Calculated properties

Within scalar-relativistic CCSD(T), a neutral Si atom interacting with a neutral Hg atom in vacuum (lowest electronic state found, head-on collision, by centre-of-mass energy) (remark: not checked against measurements) is found to have a classical turning point at 1 eV of 2.014 Å, a classical turning point at 3 eV of 1.844 Å, a classical turning point at 10 eV of 1.598 Å, a classical turning point at 30 eV of 1.343 Å, a classical turning point at 100 eV of 1.066 Å and a classical turning point at 300 eV of 0.828 Å.